First-principles data

[PBEsol] orthorhombic Ga3As2Sb (space group No. 21): density = 5.416 g/cm³, mean distance to the nearest neighbour = 2.492 Å, lattice constant a = 5.815 Å, lattice constant b = 17.43 Å, lattice constant c = 5.819 Å
[PBE] Ga5NP3As (space group Cm): density = 4.567 g/cm³, mean distance to the nearest neighbour = 2.238 Å, lattice constant a = 19.82 Å, lattice constant b = 3.798 Å, lattice constant c = 5.316 Å, β of the conventional cell = 105.5 °
[PBE] trigonal CrTiVN3 (space group No. 156) (remark: doubtful): density = 5.990 g/cm³, mean distance to the nearest neighbour = 2.033 Å, lattice constant a = 2.965 Å, lattice constant c = 14.04 Å, mean distance from the V site to its 6 nearest neighbours = 2.079 Å
[PBEsol] rock-salt aluminum antimonide: density = 5.361 g/cm³, mean distance to the nearest neighbour = 2.845 Å, lattice constant a = 5.691 Å, shortest distance from Al to another atom = 2.845 Å; vs expt.: AlSb (F-43m): density = 4.26 g/cm³ (300 K)
[r2SCAN] tetragonal Sr2RuTaO6 (space group No. 123): density = 7.180 g/cm³, mean distance to the nearest neighbour = 2.119 Å, lattice constant a = 4.005 Å, lattice constant c = 7.976 Å, mean distance from the Ru site to its 6 nearest neighbours = 2.016 Å
[PBEsol] cubic ZrCo2 (space group No. 227): density = 8.839 g/cm³, mean distance to the nearest neighbour = 2.542 Å, lattice constant a = 6.799 Å, mean distance from the Co site to its 6 nearest neighbours = 2.404 Å; vs expt.: density = 8.46 g/cm³, a = 6.954 Å (MgCu2 type (C15), X-ray diffraction)
[PBEsol] cubic caesium antimonide, under uniaxial strain of +1.2% in the [110] direction: density = 4.653 g/cm³, mean distance to the nearest neighbour = 3.913 Å, shortest distance from Sb to its first shell of neighbours = 3.913 Å, longest distance from Sb to its first shell of neighbours = 3.932 Å, mean transverse strain = -0.377 %; vs expt.: unstrained Cs3Sb (cubic, Fm-3m): density = 4.4 g/cm³
[PBEsol] trigonal SiC (silicon carbide) (space group No. 156): density = 3.204 g/cm³, mean distance to the nearest neighbour = 1.888 Å, lattice constant a = 3.084 Å, lattice constant c = 12.62 Å, shortest distance from Si to another atom = 1.888 Å; vs expt.: SiC (moissanite, P63mc): density = 3.22 g/cm³ (synthetic)
[r2SCAN] tetragonal Ba2SnZrO6 (space group No. 123): density = 6.640 g/cm³, mean distance to the nearest neighbour = 2.246 Å, lattice constant a = 4.182 Å, lattice constant c = 8.301 Å, mean distance from the Zr site to its 4 nearest neighbours = 2.091 Å
[PBEsol] delta-titanium mononitride, under uniaxial strain of +1% in the [001] direction: density = 5.484 g/cm³, mean distance to the nearest neighbour = 2.100 Å, shortest distance from Ti to its first shell of neighbours = 2.100 Å, longest distance from Ti to its first shell of neighbours = 2.124 Å, mean transverse strain = -0.147 %; vs expt.: unstrained TiN (cubic (fcc), Fm-3m): density = 5.4 g/cm³
[PBEsol] trigonal CrNbMo2C2 (space group No. 156): density = 8.327 g/cm³, mean distance to the nearest neighbour = 2.067 Å, lattice constant a = 3.012 Å, lattice constant c = 9.158 Å, mean distance from the Cr site to its 3 nearest neighbours = 1.987 Å
[PBEsol] LaPd2Ge3 (space group P6/mmm): density = 8.515 g/cm³, mean distance to the nearest neighbour = 2.733 Å, lattice constant a = 5.515 Å, lattice constant c = 4.218 Å, mean distance from the Ge site to its 8 nearest neighbours = 2.700 Å
[rev-vdW-DF2] rhombohedral InAlAsCl (space group No. 160): density = 3.614 g/cm³, mean distance to the nearest neighbour = 2.607 Å, lattice constant a = 4.050 Å, lattice constant c = 24.48 Å, mean distance from the Al site to its 3 nearest neighbours = 2.406 Å
[PBEsol] Mg2Pb (space group Fm-3m), +2% uniaxial strain along [110]: density = 5.284 g/cm³, mean distance to the nearest neighbour = 2.953 Å, shortest distance from Mg to its first shell of neighbours = 2.953 Å, longest distance from Mg to its first shell of neighbours = 2.982 Å, mean transverse strain = -0.504 %; vs expt.: unstrained Mg2Pb (antifluorite, Fm-3m): density = 5.1 g/cm³
[PBE] tetragonal Ge3Sn (space group No. 115): density = 5.199 g/cm³, mean distance to the nearest neighbour = 2.566 Å, lattice constant a = 4.231 Å, lattice constant c = 6.007 Å, mean distance from the Sn site to its 4 nearest neighbours = 2.654 Å
[r2SCAN] CdZnO2 (space group R3m): density = 6.271 g/cm³, mean distance to the nearest neighbour = 2.015 Å, lattice constant a = 3.363 Å, lattice constant c = 17.01 Å, mean distance from the Cd site to its 4 nearest neighbours = 2.168 Å
[LDA] HgSb3 (space group Pm-3m): density = 9.264 g/cm³, mean distance to the nearest neighbour = 3.298 Å, lattice constant a = 4.664 Å, mean distance from the Sb site to its 12 nearest neighbours = 3.298 Å
[r2SCAN+D3(BJ)] α-AuO2F6, pressure: 2 GPa: density = 5.393 g/cm³, mean distance to the nearest neighbour = 1.749 Å, shortest distance from O to its first shell of neighbours = 1.164 Å, longest distance from O to its first shell of neighbours = 1.164 Å, change in volume = -6.299 %
[PBEsol] tetragonal WAsO4 (space group No. 88): density = 8.041 g/cm³, mean distance to the nearest neighbour = 1.926 Å, lattice constant a = 5.030 Å, lattice constant c = 10.54 Å, mean distance from the As site to its 8 nearest neighbours = 2.262 Å
[PBE] rhombohedral Pb2HfTiO6 (space group No. 160): density = 8.973 g/cm³, mean distance to the nearest neighbour = 2.073 Å, lattice constant a = 5.750 Å, lattice constant c = 14.28 Å
[PBEsol] TaNb3N4 (space group Pmm2): density = 10.04 g/cm³, mean distance to the nearest neighbour = 2.206 Å, lattice constant a = 2.886 Å, lattice constant b = 2.887 Å, lattice constant c = 10.23 Å, mean distance from the N site to its 6 nearest neighbours = 2.220 Å
[PBE] monoclinic B3Al2As5 (space group No. 5): density = 4.398 g/cm³, mean distance to the nearest neighbour = 2.181 Å, lattice constant a = 11.40 Å, lattice constant b = 5.211 Å, lattice constant c = 8.104 Å, β of the conventional cell = 133.7 °
[PBE] cubic AgCu2Al (space group No. 216): density = 7.716 g/cm³, mean distance to the nearest neighbour = 2.636 Å, lattice constant a = 6.087 Å, mean distance from the Al site to its 8 nearest neighbours = 2.636 Å
[LDA] MgHg2Zn3Se6 (space group P31m): density = 6.286 g/cm³, mean distance to the nearest neighbour = 2.459 Å, lattice constant a = 7.027 Å, lattice constant c = 6.767 Å, mean distance from the Hg site to its 4 nearest neighbours = 2.598 Å
[rev-vdW-DF2] hexagonal MoReSe4 (space group No. 187): density = 8.166 g/cm³, mean distance to the nearest neighbour = 2.537 Å, lattice constant a = 3.306 Å, lattice constant c = 12.85 Å, mean distance from the Se site to its 3 nearest neighbours = 2.537 Å
[r2SCAN] Ti4C3Si (space group P63/mmc): density = 4.592 g/cm³, mean distance to the nearest neighbour = 2.182 Å, lattice constant a = 3.072 Å, lattice constant c = 22.61 Å, mean distance from the Ti site to its first shell of neighbours = 2.147 Å; vs expt.: density = 4.59 g/cm³ (theoretical density from lattice parameters), a = 3.07, c = 22.6 Å
[PBEsol] cubic Co2MnGe (space group No. 225): density = 9.024 g/cm³, mean distance to the nearest neighbour = 2.448 Å, lattice constant a = 5.653 Å, mean distance from the Ge site to its 8 nearest neighbours = 2.448 Å; vs expt.: a = 5.743 Å (Heusler)
[r2SCAN] CoAgAl (space group F-43m) (remark: not the ground state): density = 6.179 g/cm³, mean distance to the nearest neighbour = 2.567 Å, lattice constant a = 5.928 Å, mean distance from the Ag site to its 8 nearest neighbours = 2.567 Å
[rev-vdW-DF2] hexagonal NbMoS4 (space group No. 187): density = 4.739 g/cm³, mean distance to the nearest neighbour = 2.443 Å, lattice constant a = 3.244 Å, lattice constant c = 12.19 Å, mean distance from the Mo site to its 6 nearest neighbours = 2.426 Å
[PBE] trigonal Co2NBr (space group No. 156) (remark: doubtful): density = 6.050 g/cm³, mean distance to the nearest neighbour = 1.991 Å, lattice constant a = 3.252 Å, lattice constant c = 6.347 Å, mean distance from the Br site to its 4 nearest neighbours = 2.587 Å
[PBEsol] W (space group Im-3m), +1% biaxial strain in the (001) plane: density = 19.20 g/cm³, mean distance to the nearest neighbour = 2.744 Å, shortest distance from W to its first shell of neighbours = 2.744 Å, longest distance from W to its first shell of neighbours = 2.744 Å, strain normal to the (001) plane = -0.850 %; vs expt.: unstrained W (Im-3m): density = 19.25 g/cm³ (near STP)
[rev-vdW-DF2] rhombohedral PbMgS2 (space group No. 160): density = 4.360 g/cm³, mean distance to the nearest neighbour = 2.549 Å, lattice constant a = 4.088 Å, lattice constant c = 23.34 Å, mean distance from the Mg site to its 4 nearest neighbours = 2.473 Å